First-principles data

Task: estimate the transition-state theory on HSE06-D3(BJ)//r2SCAN+rVV10 with a ωB97M-V cluster correction result for the etch step (*O)2SiF2 + PF5(g) → (*O)SiF3 + *OPF4 (PF5 breaking the Si-O back bond; once the site has reacted with 1 HF) on OH-terminated SiO2(101) (α-cristobalite, single silanols, 4.9 OH nm⁻²) (computational cell spanning 1.63 nm² in the surface plane) (remark: r2SCAN+rVV10 missed its lab check on barriers; a barrierless path may exist).
Answer: log10 of the reaction rate per free site in s⁻¹ from the gas phase at 1 Torr and 25 °C -22.8, log10 of the reaction rate per free site in s⁻¹ from the gas phase at 1 Torr and 250 °C -13.5, log10 of the reaction rate per free site in s⁻¹ from the gas phase at 1 Torr and 600 °C -8.4, log10 of the forward rate constant (s⁻¹) at 25 °C, starting from the adsorbed reactant -16.0, log10 of the forward rate constant (s⁻¹) at 250 °C, starting from the adsorbed reactant -5.2 and log10 of the forward rate constant (s⁻¹) at 600 °C, starting from the adsorbed reactant 0.6

Q: What does transition-state theory on HSE06-D3(BJ)//r2SCAN+rVV10 give for the etch step (*Ge)2(*GeH)Si(OH) + HBr(g) → (*Ge)2(*GeH)SiBr + H2O(g) (HBr replacing OH) on Si0.5Ge0.5(100) with Si–OH and Ge–H on every dimer, alternating between the two sides of the row (Si site with initial bond lengths Si-O 1.66 Å and Si-Ge 2.39, 2.39, 2.46 Å, breaking the 1.66 Å bond, 1.22 nm² cell) (remark: r2SCAN+rVV10 missed its lab check on barriers; one random arrangement of the alloy)?
A: The log10 of the reaction rate per free site in s⁻¹ from the gas phase at 1 Torr and 25 °C is -2.7, the log10 of the reaction rate per free site in s⁻¹ from the gas phase at 1 Torr and 250 °C is -0.7, the log10 of the reaction rate per free site in s⁻¹ from the gas phase at 1 Torr and 600 °C is 0.5, the log10 of the forward rate constant (s⁻¹) at 25 °C, starting from the adsorbed reactant is 0.3, the log10 of the forward rate constant (s⁻¹) at 250 °C, starting from the adsorbed reactant is 5.4 and the log10 of the forward rate constant (s⁻¹) at 600 °C, starting from the adsorbed reactant is 8.1.